dissociation of adsorbed MoOCl$_{4}$ into adsorbed MoOCl$_{3}$ and Cl on O-precovered Mo(321) (10.8 O atoms per nm²), cell cross-section 1.11 nm^2 / optB88-vdW//rev-vdW-DF2 (remark: the same calculation in rev-vdW-DF2 missed its lab check on clean surfaces' barriers; the barrier may be too high, as the path starts above the reactants' lowest state; the layer rearranges into a higher form than its reference, and a lower one may exist) / apparent activation barrier, referenced to the gas-phase reactant: -2.46 eV / transition-state destabilization relative to the clean surface, both energies referenced to the gas (positive = less stable): 4.25 eV